DFT results

CaMnN$_{2}$ (calcium manganese nitride) (No. 62) was studied in r2SCAN, where its log moment slope with log volume equals 2.30 and its hydrostatic bulk modulus equals 93.6 GPa.
Dy$_{2}$CdGe$_{2}$ (dysprosium cadmium germanide) (No. 127) was studied in r2SCAN, where its absorption of a small sphere in water (400 to 700 nm) equals 11 μm²/μm³ and its absorption of a small sphere in water (700 to 1350 nm) equals 4.9 μm²/μm³.
Within r2SCAN, the Sc-Hf-Ir-Ga compound ScHfIrGa (No. 99) is found to have a reflectance (450 nm) of 49 %, a reflectance (550 nm) of 50 %, a reflectance (633 nm) of 55 % and a reflectance (650 nm) of 56 %.
Ba2Au (C2/m) was studied in r2SCAN+rVV10, where its energy of formation equals -0.52 eV/atom.
the Mo-Mn-Co compound MoMnCo$_{6}$ (No. 25) was studied in r2SCAN, where its field gradient Vzz (Mo) equals 1.96 ×10²¹ V/m², its field gradient's asymmetry (Mo) equals 0.12, its quadrupole coupling size (Mo) equals 1.04 MHz, its highest NQR line (Mo) equals 0.312 MHz, its field gradient Vzz (Mn) equals 1.46 ×10²¹ V/m² and its field gradient's asymmetry (Mn) equals 0.39.
Within r2SCAN, Ta2Ni3Ge (P63/mmc) is found to have a states at the Fermi level per eV per atom of its element (Ta 5d) of 0.74, a states at the Fermi level per eV per atom of its element (Ni 3d) of 0.35, a states at the Fermi level per eV per atom of its element (Ge 4s) of 0.022 and a states at the Fermi level per eV per atom of its element (Ge 4p) of 0.13.
Within r2SCAN, the V-Ir-Pd compound V$_{2}$Ir$_{5}$Pd (No. 38) is found to have a states at the Fermi level per eV per atom of its element (V 3d) of 0.54, a states at the Fermi level per eV per atom of its element (Ir 5d) of 0.45 and a states at the Fermi level per eV per atom of its element (Pd 4d) of 0.38.
Within r2SCAN, BaNiCuSb$_{2}$ (barium nickel copper antimonide) (No. 119) is found to have a volume of 23.3 Å³/atom.
Within r2SCAN, the Sc-Co-Ir-Sn compound ScCoIrSn (No. 216) is found to have a bulk modulus of 161 GPa.
Within r2SCAN+rVV10, In$_{2}$Ag$_{2}$TeS$_{3}$ (No. 5) is found to have a volume of 26.2 Å³/atom.
BaZnC$_{2}$O$_{6}$ (No. 148) was studied in r2SCAN, where its electron density of states mass equals 0.84 m_e, its effective density of conduction states at 300 K equals 1.9e+19 per cm³, its distance to the next conduction band equals 0.71 eV, its hole mass equals 9.2 m_e, its hole density of states mass equals 21 m_e and its effective density of valence states at 300 K equals 2.5e+21 per cm³.
Ni$_{2}$LaGeAs (No. 129) was studied in r2SCAN, where its resistivity times mean free path along worst axis equals 21.8 ×10⁻¹⁶ Ω m².